DFT (PBEsol) run on Hf2TiRh3Ni2B [Amm2] finished: bulk modulus = 221 GPa
hybrid DFT (HSE06) run on BaCaBeSb2 [Cmc2_1], at p = 1 GPa finished: calculated smallest valence-to-conduction band gap at the same k-point = 0.782 eV
HSE06+D3(BJ) run on Nb2S [P4/nmm], +3% uniaxial strain along [110] finished: atomic volume = 16.1 Å³/atom
DFT (PBEsol) run on ZrTiPd [P4/nmm], -0.8% equibiaxial strain in (001) (remark: without LO-TO splitting) finished: maximum zone-center phonon frequency (no LO-TO splitting) = 296 1/cm
optB88-vdW run on LuGeNO2 [Imma] (remark: doubtful: it includes the strain energy of another functional's geometry) finished: ΔEf = -1.93 eV per atom
hybrid DFT (HSE06) run on HfZr2Pt3In3 [Amm2] finished: density of states within about 0.2 eV of the Fermi energy = 0.200 states/eV per atom
PET-MAD-S 1.6 (machine-learned potential) run on In5AlP6 [P3m1], at the lattice parameters of In5AlAs6 finished: lowest optical-branch frequency at the BZ center (negative for an imaginary mode) = 37.47 1/cm
DFT (PBEsol) run on SrGeNb2O8 [C2/m] (remark: without LO-TO splitting) finished: maximum zone-center phonon frequency (no LO-TO splitting) = 900 1/cm
hybrid DFT (HSE06) run on Zn2SnSiAs4 [I-42m], +1.6% biaxial strain in the (001) plane (remark: without LO-TO splitting) finished: maximum zone-center phonon frequency (no LO-TO splitting) = 404 1/cm
DFT (PBEsol) run on Ti2NbAu [P4/mmm] finished: lowest optical-branch frequency at the BZ center (negative for an imaginary mode) = 114.4 1/cm
hybrid DFT (HSE06) run on Na2PbGeSe4 [Cm] finished: calculated band-gap energy = 2.17 eV
hybrid DFT (HSE06) run on YIn5O9 [Cm] (remark: doubtful: it includes the strain energy of another functional's geometry) finished: alloy formation enthalpy from the C2/m parent compounds Y2O3 and In2O3 = -1.008 meV atom⁻¹
r2SCAN+rVV10 run on CdZn4Te5 [P3m1] finished: atomic volume = 29.4 Å³/atom
RPA@r2SCAN run on LiAgS [F-43m] (remark: doubtful: it includes the strain energy of another functional's geometry) finished: ΔEf = -0.64 eV per atom
PET-MAD-S 1.6 (machine-learned potential) run on LaRh2Zn3 [P6/mmm] finished: atomic volume = 17.4 Å³/atom
OFR2 run on Ba2CaTaSe6 [C2/m] finished: density of states within about 0.2 eV of the Fermi energy = 0.401 states/eV per atom
r2SCAN+D4 run on La4O [Pm-3m], -1.6% equibiaxial strain in (110) finished: atomic volume = 27.2 Å³/atom
revTPSS run on SrZnAsH [P3m1] finished: hole effective mass (harmonic mean over directions) = 0.451 mₑ
DFT (PBEsol) run on NbTi2Ru3 [P4/mmm] (remark: without LO-TO splitting) finished: maximum zone-center phonon frequency (no LO-TO splitting) = 324 1/cm
DFT (PBEsol) run on Sc2CuAgSn2S6 [Cm] finished: atomic volume = 20.4 Å³/atom
PET-MAD-S 1.6 (machine-learned potential) run on Hg4Se3Te [R3m] finished: lowest optical-branch frequency at the BZ center (negative for an imaginary mode) = 18.03 1/cm
rSCAN run on MgPdZn2 [I4/mmm] finished: density of states within about 0.2 eV of the Fermi energy = 0.209 states/eV per atom, average electron speed at the Fermi level = 10.56 10⁵ m/s
hybrid DFT (HSE06) run on ReNbB2 [Amm2] finished: ΔEf = -0.57 eV per atom
DFT (r2SCAN) run on ZnCd3SeTe3 [Pmm2] finished: ΔEf = -0.60 eV per atom